Si, gold–carbon defect pair (Au<sub>Si</sub>–C<sub>i</sub>), charge -2, spin 1/2, about Cs symmetry, nucleus: Si with 4 Si at 2.30 to 2.36 Å, 3.35 Å from the atom with the most spin, mean of 2 alike by HSE06 (remark: the isotropic part lacks core polarization) → weakest principal silicon-29 hyperfine coupling -40.9 MHz, ²⁹Si A-tensor principal component of second-largest magnitude -41.7 MHz, silicon-29 hyperfine interaction along the principal axis of strongest coupling -59.2 MHz
alpha-quartz SiO<sub>2</sub>, scandium at the silicon position (Sc<sub>Si</sub>), charge +1, spin 1, about C1 symmetry, nucleus: Si with 4 O at 1.61 to 1.66 Å, 1.66 Å from the atom with the most spin by HSE06 (remark: a lower, rearranged state exists; the isotropic part lacks core polarization) → weakest principal silicon-29 hyperfine coupling 18.3 MHz, ²⁹Si A-tensor principal component of second-largest magnitude 19.0 MHz, silicon-29 hyperfine interaction along the principal axis of strongest coupling 20.5 MHz
4H-SiC, tungsten at the silicon position (W<sub>Si</sub>), 4H polytype, charge +1, spin 1/2, on the quasi-cubic site of Si, about Cs symmetry, nucleus: Si with 4 C at 1.87 to 1.91 Å, 3.06 Å from the atom with the most spin, mean of 2 alike by HSE06 (remark: the isotropic part lacks core polarization) → weakest principal silicon-29 hyperfine coupling -15.3 MHz, ²⁹Si A-tensor principal component of second-largest magnitude -15.6 MHz, silicon-29 hyperfine interaction along the principal axis of strongest coupling -18.1 MHz
beta-Si3N4 (P63/m), interstitial Au, charge -2, spin 1/2, about Cs symmetry, nucleus: Si with 4 N at 1.78 to 1.89 Å and 1 Si at 2.47 Å, with the most spin, mean of 2 alike by HSE06 (remark: this charge is never the stable one; the isotropic part lacks core polarization) → weakest principal silicon-29 hyperfine coupling -183 MHz, ²⁹Si A-tensor principal component of second-largest magnitude -185 MHz, silicon-29 hyperfine interaction along the principal axis of strongest coupling -255 MHz